At the r2SCAN meta-GGA level, ZrAgGa2 (space group P4/mmm) (at 1.5 GPa) (remark: without LO-TO splitting) shows a highest Γ-point phonon frequency of 227 cm-1.